compound	space group	system	theory	remark	result
monoclinic Ga₆NP₃As₂	Pm	neutral interstitial phosphorus (Pᵢ), 24-atom host supercell, chemical potentials taken from the elemental phases	PET-OMAD-S (machine-learned potential)	-	E_form 1.29 eV
trigonal WNbS₃Se	P3m1	substitutional bismuth impurity at the sulfur site (Bi_S) (site 2 of 6), 1-in-24 replacement	GFN1-xTB (tight binding)	doubtful: it relaxed to a cell whose proportions differ from the given one's by over 8%	average DOS within approximately ±0.4 eV of the Fermi level 0.556 states/eV per atom
trigonal Mo₂W₄Ta₃(0001) surface	P-3m1	t_film = 16.5 Å	EAM (force field)	-	surface energy per unit area 3.00 J m-2
hexagonal GaPtHf	P-62c	substitutional tantalum impurity at the hafnium site (Ta_Hf), 1-in-12 replacement	MS1	doubtful: it includes the strain energy of another functional's geometry	ΔE_sub 1.41 eV
trigonal Ga₃In₃As₂Sb₄	P3m1	substitutional aluminum impurity at the indium site (Al_In) (site 1 of 3), 1-in-9 replacement	DFT (LDA)	doubtful: it includes the strain energy of another functional's geometry	ΔE_sub -0.30 eV
orthorhombic ordered InSe₀.₅S₀.₅(110) surface	Pmn2₁	t_film = 3.8 Å	DFT-PBEsol	-	VBM depth below vacuum 5.55 eV
monoclinic barium metavanadate(010) surface	C2/m	t_film = 7.5 Å	DFT-HSE06	-	theoretical lowest direct band-gap energy E_dir 4.605 eV
MAX-phase GaTi₂C	-	substitutional fluorine impurity at the carbon site (F_C), 1-in-8 replacement	DFT-r2SCAN	doubtful	ΔE_sub -1.16 eV
monoclinic TaLa₂KO₆	C2/m	neutral vacancy on the potassium sublattice (V_K), 40-site supercell	DFT-HSE06	-	theoretical largest Eg near the Fermi energy 5.036 eV; theoretical electronic gap between occupied and empty levels 0.223 eV; total magnetic moment per cell 1 μB; max. atomic spin moment ms 0.411 μB
trigonal Au₂ScYGe₂	P3m1	substitutional nickel impurity at the gold site (Ni_Au) (7-fold site), 1-in-8 replacement	DFT-HSE06	doubtful: it includes the strain energy of another functional's geometry	ΔE_sub -0.30 eV
monoclinic zirconium germanate	C2/c	-	DFT-HSE06	-	theoretical largest Eg near the Fermi energy 5.770 eV; theoretical electronic gap between occupied and empty levels 5.770 eV
hexagonal HfNbCSn(10-10) surface	P6₃mc	t_film = 8.4 Å	r2SCAN+SOC	doubtful: it includes the strain energy of another functional's geometry	surface energy per unit area 2.38 J m-2